DFT results

rVV10 gives Ge2Au2Te5 in P-3m1 (P-3m1 order with 0% unlike pairs) (remark: doubtful) an energy relative to the P-3m1 order with 29% unlike pairs of -1.193 meV/atom.
PET-OMat-S (machine-learned potential) predicts that Ge$_{2}$V$_{2}$Te$_{5}$ in P$\bar{3}$m1 (P$\bar{3}$m1 site ordering, fraction of unlike pairs = 0%) (remark: doubtful: it includes the strain energy of another functional's geometry) has an energy relative to the P-3m1 order with 29% unlike pairs of 32.94 meV/atom.
PBE+D3(BJ) predicts that Hg2Sb2Te5 in P3m1 (P3m1 order with 29% unlike pairs) (remark: doubtful: it includes the strain energy of another functional's geometry) has an energy relative to the P-3m1 order with 29% unlike pairs of 34.42 meV/atom.
LDA predicts that Sc$_{2}$Ge$_{2}$Te$_{5}$ in P$\bar{3}$m1 (P$\bar{3}$m1 site ordering, fraction of unlike pairs = 14%) (remark: doubtful: it includes the strain energy of another functional's geometry) has an energy relative to the P-3m1 order with 29% unlike pairs of -8.211 meV/atom.